Computed values

1. Cd4Te3Se [P-43m]: Stillinger-Weber (force field) V/N 32.3 Å³ per atom
2. Ta2Cu [P4/mmm]: PET-OMat-S (machine-learned potential) V/N 18.1 Å³ per atom